| Crystal | Space group | System | Method | Result |
|---|---|---|---|---|
| orthorhombic CuFrO | Cmcm | O-site F (F_O), 25% F | r²SCAN | cell parameter a 6.215 Å; unit cell dimension b 10.87 Å; unit cell dimension c 5.014 Å |
| orthorhombic In3Au5 | Cmcm | - | GGA-PBEsol | cell parameter a 8.571 Å; unit cell dimension b 7.287 Å; unit cell dimension c 10.07 Å |
| orthorhombic Cu2MgSiS4 | Pmn21 | Cu-site Ga (Ga_Cu), 25% Ga | HSE | cell parameter a 7.464 Å; unit cell dimension b 6.845 Å; unit cell dimension c 6.262 Å; average distance from the dopant site to its 4 nearest neighbors 2.739 Å; ΔV_atom/V_atom 5.069 % |
| tetragonal AlCu2Pt | I-4m2 | - | r²SCAN | cell parameter a 3.765 Å; unit cell dimension c 7.332 Å |
| lautite (CuAsS) | - | Cu-site Fe (Fe_Cu), 1 in 8 | r²SCAN | cell parameter a 11.36 Å; unit cell dimension b 3.761 Å; unit cell dimension c 5.416 Å; average distance from the dopant site to its 4 nearest neighbors 2.298 Å; ΔV_atom/V_atom 0.076 % |
| trigonal GaAg7Au3 | P3 | - | r²SCAN | cell parameter a 5.746 Å; unit cell dimension c 6.974 Å |
| tetragonal ZnAu2At4 | P-42m | Zn-site Hg (Hg_Zn), 1 in 4 | r²SCAN | cell parameter a 6.596 Å; unit cell dimension c 6.203 Å; average distance from the dopant site to its 4 nearest neighbors 2.939 Å; ΔV_atom/V_atom 1.176 % |
| 1T-TaS2 | P-3m1 | Ti substituting for Ta, 1 in 9 | r2SCAN+D3(BJ) | cell parameter a 3.367 Å; unit cell dimension c 5.905 Å; average distance from the dopant site to its 6 nearest neighbors 2.439 Å; ΔV_atom/V_atom -0.052 % |